Formula, Symmetry, Case, Method, Result, experiment
trigonal Hg4SSe3, P3m1, -, Stillinger-Weber (force field), cell volume per atom 27.3 A^3/atom, -
monoclinic Zn2V2Se3S3, Pm, -, MACE-MPA-0 (machine-learned potential), cell volume per atom 20.9 A^3/atom, -
NiAs-type BaO, P63/mmc, -, HSE06, calculated lowest direct band-gap energy E_dir 3.867 eV; arithmetic mean of the Voigt and Reuss shear moduli 29.68 GPa; VRH-averaged elastic modulus E 78.38 GPa; single-crystal elastic constant C11 114.7 GPa; single-crystal elastic constant C12 64.05 GPa; single-crystal elastic constant C13 31.42 GPa, "BaO (Fm-3m): shear modulus 36.7 GPa; BaO (NaCl type, Fm-3m): smallest direct gap 3.98 eV (single crystal, 2 K, direct gap at X point)"
cubic HfFe4Pt, F-43m, all spins aligned parallel, PBEsol, magnetic moment 1.29 μB per atom, -
tetragonal FeNiZn4Cd2, P4/mmm, -, PBEsol, cell volume per atom 14.3 A^3/atom, -
cubic Lu6In2N, Fm-3m, -, PBEsol, Poisson's ratio ν_H in the Hill approximation 0.235; longitudinal wave velocity of the polycrystalline aggregate 3.586 km/s; isotropic aggregate V_S 2.111 km/s; Debye temperature derived from elastic moduli 247.0 K, -
cubic SnZn3, Pm-3m, using the SnNi3 cell parameters, r2SCAN, single-crystal elastic constant C44 45.77 GPa; Poisson's ratio ν_H in the Hill approximation 0.391; longitudinal wave velocity of the polycrystalline aggregate 6.085 km/s; isotropic aggregate V_S 2.571 km/s; Debye temperature derived from elastic moduli 372.3 K, -
tetragonal CaIn2Se4, P-42m, -, mTASK, average electron effective mass 0.31 m_e, -